4H-SiC–amorphous BLaO$_{3}$ interface; r²SCAN with hybrid band edges (remark: a learned potential made the glass); valence-edge offset (barrier for holes from the semiconductor into the insulator) 2.16 eV
Os(0001) on a SrSnO$_{3}$(001) (orthorhombic perovskite type) substrate; r²SCAN+rVV10 with HSE06 band edges; electron barrier height 0.419 eV